formula  symmetry  system  theory  remark  result
SiC  -  Ag migration by the interstitial mechanism, 4H, charge +1  r2SCAN  this method missed its lab check  energy barrier for diffusion within the (0 0 1) plane 0.45 eV
ZnSe  -  migration of the phosphorus interstitial, 1- charge state  RPA+ on r2SCAN's orbitals  this method missed its lab check  3D migration barrier 0.76 eV
GaP  -  migration of the boron interstitial, 1- charge state  RPA+ on HSE06's orbitals  -  3D migration barrier 0.80 eV
Ni7ZnAs2  I4/mmm  Ni migration by the vacancy mechanism, path: the easiest  r2SCAN on a learned potential's paths  -  activation energy for migration 0.84 eV
α-quartz GeO2  -  migration of the boron interstitial, 3+ charge state  r2SCAN  r2SCAN's barrier changed by +0.32 eV from the smaller supercell to the larger, so it may not be converged in the cell's size; this method missed its lab check  migration energy barrier in the [0 0 1] direction 0.91 eV
bixbyite In2O3  -  migration of the gold interstitial, 3+ charge state  HSE06  this method missed its lab check  3D migration barrier 1.69 eV
anatase TiO2  I41/amd, #141  Vac_Ti-mediated Sr_Ti diffusion, 6- charge state  HSE06  The guest and the vacancy have formal charges of one sign, so they may repel, and be kept together only by the definition  energy barrier for migration along [1 0 0] 2.28 eV
Ir  Fm-3m  Re migration by the vacancy mechanism, fcc, on Ir's site, paired with a vacancy of Ir  r2SCAN  -  3D migration barrier 3.50 eV; peak energy of the highest guest-atom jump 3.50 eV; activation energy of diffusion 5.13 eV; vacancy formation energy 1.58 eV; dopant–vacancy binding energy (positive for a bound pair) -0.05 eV